Computed values

| crystal | space group | case | theory | remark | work function [eV] | measured |
|---|---|---|---|---|---|---|
| YCl | - | sulfur on the chlorine site in a sheet, 25% S doping | PBEsol | doubtful | 3.9 | - |
| Pt2GeSi | Pmma | (100) surface, 9.9 Å film | LDA | - | 4.9 | - |
| monoclinic ordered W0.5Mo0.5GeSi | Cm | (0 1 0) facet, 9.8 Å thick film | PBE | - | 4.7 | - |
| monoclinic MoTi5N6 | C2/m | (1 0 0) facet, 4.5 Å thick film | r2SCAN | - | 3.2 | - |
| orthorhombic PtSi | Pnma | (1 0 0) facet, 8.4 Å thick film | rev-vdW-DF2 | - | 5.1 | PtSi (Pnma): work function 4.97 eV |
| tetragonal Al4CuIr | I422 | (1 0 0) facet, 9.0 Å thick film | r2SCAN | - | 4.3 | - |
| trigonal Nb4CNS2 | P-3m1 | (11-20) facet, 5.0 Å thick film | PBE | - | 3.8 | - |
| ScInN2 | - | (110) film, about 9 Å thick ({100} on the underlying cubic axes), with Ga for the outermost Sc | PBEsol | - | 4.6 | - |